Computed values

ferroelectric orthorhombic hafnium oxide, point defect $\mathrm{C_{O}}$, charge +3, spin 1/2, on the O site with 4 Hf at a mean 2.18 Å, about C1 symmetry, nucleus: Hf with 7 O at 2.03 to 2.28 Å, 4.77 Å from the atom with the most spin | HSE06 hybrid DFT (remark: the electron may be partly the host's own; the isotropic part lacks core polarization) | Hf-177 isotropic HFCC 11.9 MHz | dipolar ¹⁷⁷Hf hyperfine coupling constant T (A∥ = a$_{iso}$ + 2T) 0.65 MHz
monoclinic HZO (Pc, No. 7), point defect $\mathrm{Ga_{Hf}}$, polar orthorhombic phase, Hf and Zr in alternate (001) planes, charge +1, spin 1, about C1 symmetry, nucleus: Hf with 7 O at 2.02 to 2.23 Å, 3.76 Å from the atom with the most spin | DD-PBE0 on HSE06 geometries (remark: a lower, rearranged state exists; the isotropic part lacks core polarization) | Hf-177 isotropic HFCC -12.2 MHz | dipolar ¹⁷⁷Hf hyperfine coupling constant T (A∥ = a$_{iso}$ + 2T) -0.30 MHz